First-principles data

| compound | symmetry | theory | result |
|---|---|---|---|
| CaCu5-type Ir$_{5}$Th | - | r²SCAN | unscreened Drude plasma energy 4.95 eV; lowest principal unscreened plasma frequency 4.43 eV; first (lowest) plasmon energy 10.70 eV; LSPR quality factor −ε′/ε″ (λ = 633 nm) 0.67; α$_{s}$ (opaque sample) 31 %; visible light transmittance of a 10 nm film 21 % |
| Ti$_{2}$V$_{5}$Mo$_{4}$ intermetallic | C2/m, No. 12 | r²SCAN | unscreened Drude plasma energy 5.14 eV; lowest principal unscreened plasma frequency 4.24 eV; first (lowest) plasmon energy 10.97 eV; LSPR quality factor −ε′/ε″ (λ = 633 nm) 0.12; α$_{s}$ (opaque sample) 34 %; visible light transmittance of a 10 nm film 16 % |
| Ta$_{6}$RhPt$_{5}$ intermetallic | Immm, No. 71 | r²SCAN | unscreened Drude plasma energy 6.17 eV; lowest principal unscreened plasma frequency 6.01 eV; first (lowest) plasmon energy 14.27 eV; LSPR quality factor −ε′/ε″ (λ = 633 nm) 0.05; α$_{s}$ (opaque sample) 38 %; visible light transmittance of a 10 nm film 15 % |
| Ca$_{3}$Pd$_{2}$Zn$_{4}$ intermetallic | C2/m, No. 12 | r²SCAN | unscreened Drude plasma energy 4.60 eV; lowest principal unscreened plasma frequency 4.19 eV; first (lowest) plasmon energy 10.98 eV; LSPR quality factor −ε′/ε″ (λ = 633 nm) 1.0; α$_{s}$ (opaque sample) 29 %; visible light transmittance of a 10 nm film 38 % |
| HfMn$_{4}$In intermetallic | F$\bar{4}$3m, No. 216 | r²SCAN | unscreened Drude plasma energy 2.09 eV; first (lowest) plasmon energy 14.76 eV; LSPR quality factor −ε′/ε″ (λ = 633 nm) 0.07; α$_{s}$ (opaque sample) 41 %; visible light transmittance of a 10 nm film 21 %; avg. Im ε$_{inter}$ for λ from 800 to 2500 nm 43 |
| LuPt$_{2}$Si$_{2}$ (lutetium platinum silicide) | I4/mmm, No. 139 | r²SCAN | unscreened Drude plasma energy 5.18 eV; lowest principal unscreened plasma frequency 4.80 eV; first (lowest) plasmon energy 17.06 eV; LSPR quality factor −ε′/ε″ (λ = 633 nm) 0.30; α$_{s}$ (opaque sample) 41 %; visible light transmittance of a 10 nm film 33 % |
| VFe4Pd | F-43m | r²SCAN | unscreened Drude plasma energy 3.74 eV; first (lowest) plasmon energy 9.26 eV; LSPR quality factor −ε′/ε″ (λ = 633 nm) 0.01; α$_{s}$ (opaque sample) 37 %; visible light transmittance of a 10 nm film 18 %; avg. Im ε$_{inter}$ for λ from 800 to 2500 nm 53 |
| Mg$_{2}$NiRhGe$_{2}$ (magnesium nickel rhodium germanide) | Ibam, No. 72 | r²SCAN | unscreened Drude plasma energy 4.14 eV; lowest principal unscreened plasma frequency 3.79 eV; first (lowest) plasmon energy 16.73 eV; LSPR quality factor −ε′/ε″ (λ = 633 nm) 0.08; α$_{s}$ (opaque sample) 42 %; visible light transmittance of a 10 nm film 34 % |
| Zr4Bi3 | I-43d | r²SCAN | unscreened Drude plasma energy 2.32 eV; first (lowest) plasmon energy 16.60 eV; α$_{s}$ (opaque sample) 49 %; visible light transmittance of a 10 nm film 31 %; avg. Im ε$_{inter}$ for λ from 800 to 2500 nm 33 |
| Sr3Ca3Pd4 | Amm2 | r²SCAN | unscreened Drude plasma energy 2.15 eV; lowest principal unscreened plasma frequency 1.83 eV; first (lowest) plasmon energy 7.08 eV; LSPR quality factor −ε′/ε″ (λ = 633 nm) 0.52; α$_{s}$ (opaque sample) 42 %; visible light transmittance of a 10 nm film 40 % |
| LaCoAl4 | Pmma | r²SCAN | unscreened Drude plasma energy 1.77 eV; lowest principal unscreened plasma frequency 1.60 eV; first (lowest) plasmon energy 14.47 eV; α$_{s}$ (opaque sample) 43 %; visible light transmittance of a 10 nm film 17 %; width of the photon-energy range with hyperbolic dispersion 0.00 eV |
| Nb$_{2}$Ge (niobium germanide) | Pnma, No. 62 | r²SCAN | unscreened Drude plasma energy 3.29 eV; lowest principal unscreened plasma frequency 2.80 eV; first (lowest) plasmon energy 20.02 eV; α$_{s}$ (opaque sample) 42 %; visible light transmittance of a 10 nm film 20 %; width of the photon-energy range with hyperbolic dispersion 0.00 eV |
| MgAl | Pmma | r²SCAN | unscreened Drude plasma energy 8.74 eV; lowest principal unscreened plasma frequency 8.33 eV; first (lowest) plasmon energy 13.43 eV; LSPR quality factor −ε′/ε″ (λ = 633 nm) 1.6; α$_{s}$ (opaque sample) 15 %; visible light transmittance of a 10 nm film 12 % |
| La$_{2}$Pt$_{5}$Ga$_{3}$ intermetallic | Ibam, No. 72 | r²SCAN | unscreened Drude plasma energy 2.76 eV; lowest principal unscreened plasma frequency 2.55 eV; first (lowest) plasmon energy 12.98 eV; LSPR quality factor −ε′/ε″ (λ = 633 nm) 0.31; α$_{s}$ (opaque sample) 41 %; visible light transmittance of a 10 nm film 35 % |
| HoPtAs | P63/mmc | r²SCAN | unscreened Drude plasma energy 3.10 eV; lowest principal unscreened plasma frequency 2.72 eV; first (lowest) plasmon energy 14.93 eV; α$_{s}$ (opaque sample) 52 %; visible light transmittance of a 10 nm film 33 %; width of the photon-energy range with hyperbolic dispersion 0.01 eV |
| Ag$_{3}$La$_{4}$O$_{4}$S$_{4}$ | I$\bar{4}$2m, No. 121 | r²SCAN | unscreened Drude plasma energy 1.35 eV; lowest principal unscreened plasma frequency 0.68 eV; first (lowest) plasmon energy 0.84 eV; photon-energy span of the clear window above the plasmon 1.26 eV; α$_{s}$ (opaque sample) 81 %; visible light transmittance of a 10 nm film 86 % |